Simulation summary

| formula | symmetry | theory | result |
|---|---|---|---|
| Ba6TeSe5 | C2/m, #12 | r²SCAN+rVV10 shifted to the HSE06 gap | refractive index in the long-wavelength limit 2.22; optical dielectric constant 4.91; refractive index at 589 nm 2.36; long-wavelength refractive-index anisotropy 0.001; Δn at 589 nm 0.001; ν_d 9.4 |
| Sc2Hf2Zr3 | C2/m | r2SCAN meta-GGA | bare conduction-electron plasma energy E_p 3.17 eV; lowest bare plasma energy over all polarisations 2.55 eV; position of the lowest plasmon resonance 7.33 eV; solar-weighted absorptance of an optically thick sample 41 %; daylight transmittance of a 10 nm film 22 %; hyperbolic spectral bandwidth Δ(ħω) 0.00 eV |
| GaCrF3 | P-1, #2 | HSE06 hybrid DFT | calculated min. direct gap 2.16 eV |
| Na2BaNb2O7 | Imm2, #44 | r2SCAN meta-GGA | heat of formation -2.82 eV/atom |